DFT results

compound & case & theory & remark & C_Q (e²qQ/h) of ¹⁷O [MHz] \\
\hline
low-density a-InGaZnO₄ model with ρ = 5.24 g·cm⁻³ & O atom (bonded to 2 In and 1 Zn; to 3 In and 1 Zn without the defect; 2.47 Å from the defect) at an O vacancy holding two H (charge +2; as one H on metal and a hydroxyl; the missing O was bonded to 2 In and 2 Zn; nearest metals In at 2.0 Å, In at 2.2 Å, Zn at 2.2 Å, Zn at 2.3 Å and Ga at 3.4 Å) & LAK on r2SCAN geometries & such values missed their lab check; a learned potential made the glass & 2.39 \\